Computed values

crystal & symmetry & theory & remark & E_f [eV/atom] & experimental value \\
\hline
Ga2Al2SnO8 & C2/m & WC & doubtful: it includes the strain energy of another functional's geometry & -2.27 & - \\
Ge₇Si₅ & C2 & PBE & doubtful: it includes the strain energy of another functional's geometry & 0.04 & - \\
HgS (mercury(II) sulfide) & P6₃/mmc & r2SCAN & doubtful & 0.04 & HgS (phase not stated): formation enthalpy -13.9 kcal/mol (298 K) \\
NiIr₅Ta₂Ti₂ & P4mm & PBEsol & - & -0.53 & - \\
NiCdHo₃S₇ & P6₃ & PBE & - & -1.58 & - \\
SnAl₂BaO₆ & R32 & r²SCAN+rVV10 & doubtful: it includes the strain energy of another functional's geometry & -2.69 & - \\
Mn3Co4Ni & Amm2 & SevenNet-l3i5 (machine-learned potential) & - & -0.01 & - \\
rutile NiF2 & P42/mnm & r2SCAN & - & -2.26 & formation enthalpy -2.306 eV/atom (298 K) \\
AuCoFe₂ & P4/mmm & SevenNet-l3i5 (machine-learned potential) & doubtful: it relaxed to a cell whose proportions differ from the given one's by over 8% & 0.05 & - \\
NiPtFe₆ & P4/mmm & LDA & doubtful: it includes the strain energy of another functional's geometry & 0.05 & - \\
TaMoCSi & R3m & LDA & - & -0.27 & - \\
Ga₄InSb₅ & R3m & PET-OMAD-S (machine-learned potential) & - & -0.10 & - \\
Pb₅C₄Ge & R3m & PET-OMAD-S (machine-learned potential) & doubtful: it includes the strain energy of another functional's geometry & 1.32 & - \\
In₃PAsSb & Imm2 & PET-OMAD-S+D3(BJ) (machine-learned potential) & - & -0.06 & - \\
Al₂Ga₆P₇As & P3m1 & WC & doubtful: it includes the strain energy of another functional's geometry & -0.41 & - \\
SnHgSeTe & R3m & PET-OMAD-S (machine-learned potential) & - & -0.24 & - \\
Ge₃Si₃C₂ & R3m & PBEsol & doubtful: it includes the strain energy of another functional's geometry & 0.45 & - \\
Co₅PtZrGe₆ & Cmm2 & SCAN & doubtful: it includes the strain energy of another functional's geometry & -0.34 & - \\
Cd₃S₂Se & P31m & PBE & doubtful: it includes the strain energy of another functional's geometry & -0.64 & - \\
YAlSe3 & P63/mmc & revTPSS & doubtful: it includes the strain energy of another functional's geometry & -1.30 & - \\
InSn₅Cu₃Au₃ & P3m1 & MACE-MPA-0 (machine-learned potential) & - & -0.10 & - \\
MnLiCO₄ & Pnma & PBE+U & - & -2.08 & - \\
Pb₂Ru₂Gd & I4/mmm & r2SCAN & - & 0.09 & - \\
RuTiCo₂Si₈ & Pmm2 & MACE-MPA-0 (machine-learned potential) & - & -0.35 & - \\